Calculations on In4GeS3 (100) (I4/mmm, No. 139) (film 11.2 angstroms in thickness) with hybrid DFT (HSE06) (remark: doubtful: it includes the strain energy of another functional's geometry) yield a surface energy γ of 0.3 J/m^2. Calculations on the (010) surface of Pt2GeBi (Pbcm) (3.6 Å film) with DFT (PBEsol) yield an average nearest-neighbor distance of 2.540 angstrom, a slab thickness between the outermost nuclei of 2.410 angstrom and a shortest interatomic distance of 2.440 angstrom. Calculations on a Ru dopant on a Mg site in geikielite (magnesium titanate) (R-3, No. 148) (1/8 substitution) with HISS yield a computed gap between the highest occupied and lowest unoccupied levels of 3.384 eV. Calculations on the (11-20) surface of AlBiS2 (R-3m) (7.0 Å film) with HISS (remark: doubtful: it includes the strain energy of another functional's geometry) yield a surface energy γ of 0.3 J/m^2.